{"compound": "monoclinic Pt-Pd-Al compound Pt8PdAl2(001)", "space_group": "C2/m", "system": "11.9 Å thin film", "method": "optB88-vdW", "remark": "doubtful: it includes the strain energy of another functional's geometry", "specific surface energy [J m⁻²]": 2.03}
{"compound": "tetragonal BeSnSb2 (beryllium tin antimonide)", "space_group": "I-42d", "system": "(110) slab, 10.7 Å thin film", "method": "rev-vdW-DF2", "remark": "doubtful: it includes the strain energy of another functional's geometry", "specific surface energy [J m⁻²]": 0.76}
{"compound": "orthorhombic MgHg4SeTe4(010)", "space_group": "Imm2", "system": "4.6 Å thin film", "method": "LDA", "remark": "doubtful: it includes the strain energy of another functional's geometry", "specific surface energy [J m⁻²]": 0.33}
{"compound": "CsMnBiCl6", "space_group": "P312", "system": "(11-20) surface, 10.2 Å film", "method": "HSE", "specific surface energy [J m⁻²]": 0.15}
{"compound": "rhombohedral Y-Ni-In compound YNi2In(11-20)", "space_group": "R-3m", "system": "4.4 Å thin film", "method": "GGA-PBEsol", "specific surface energy [J m⁻²]": 1.22}
{"compound": "TiNbWAl", "space_group": "P4mm", "system": "(110) surface, 11.5 Å film", "method": "r²SCAN", "specific surface energy [J m⁻²]": 2.39}
{"compound": "Ag2Cu3", "space_group": "R-3m", "system": "(10-11) surface, 9.4 Å film", "method": "MS-PBEl", "remark": "doubtful: it includes the strain energy of another functional's geometry", "specific surface energy [J m⁻²]": 1.04}
{"compound": "cubic MoMnIrSi (molybdenum manganese iridium silicide)", "space_group": "F-43m", "system": "(110) slab, 6.3 Å thin film", "method": "r²SCAN", "remark": "doubtful", "specific surface energy [J m⁻²]": 2.29}
{"compound": "monoclinic Au-Ag-Sn compound AuAg2Sn4(001)", "space_group": "C2/m", "system": "16.6 Å thin film", "method": "r²SCAN", "specific surface energy [J m⁻²]": 0.62}
{"compound": "rhombohedral Fe3SnGe (iron tin germanide)", "space_group": "R-3m", "system": "(10-11) slab, 8.5 Å thin film", "method": "GGA-PBEsol", "specific surface energy [J m⁻²]": 1.49}
{"compound": "tetragonal CaIr2SiGe(100)", "space_group": "I4mm", "system": "6.2 Å thin film", "method": "PET-OMat-S (machine-learned potential)", "specific surface energy [J m⁻²]": 1.57}
{"compound": "SrBiBS4", "space_group": "C2/m", "system": "(001) surface, 14.6 Å film", "method": "HSE12", "remark": "doubtful: it includes the strain energy of another functional's geometry", "specific surface energy [J m⁻²]": 0.05}
{"compound": "hexagonal Nb-Co-Sn compound Nb2Co3Sn(10-10)", "space_group": "P63/mmc", "system": "4.3 Å thin film", "method": "GGA-PBEsol", "specific surface energy [J m⁻²]": 2.87}
{"compound": "Co3Pt3Ni2", "space_group": "Immm", "system": "(100) surface, 5.4 Å film", "method": "GGA-PBEsol", "specific surface energy [J m⁻²]": 2.60}
{"compound": "In3Ga2As4Sb", "space_group": "Cm", "system": "(010) surface, 6.4 Å film", "method": "r²SCAN", "specific surface energy [J m⁻²]": 0.60}
{"compound": "orthorhombic HfTi2N (hafnium titanium nitride)", "space_group": "Cmmm", "system": "(100) slab, 6.8 Å thin film", "method": "HSE", "remark": "doubtful: it includes the strain energy of another functional's geometry", "specific surface energy [J m⁻²]": 2.11}